Calculated properties

1. amorphous InGaZnO4 (cooled at 3 K/ps), O atom (bonded to 1 In and 3 Zn; 3.75 Å from the defect) at an O vacancy holding two H (charge 0; as two H on metals; the missing O was bonded to 3 In and 1 Zn; nearest metals Zn at 1.9 Å, In at 2.2 Å, In at 2.2 Å, In at 2.3 Å and Ga at 3.1 Å): r2SCAN (remark: such values missed their lab check; a learned potential made the glass) quadrupole coupling C_Q of ¹⁷O -2.17 MHz, field-gradient asymmetry η 0.21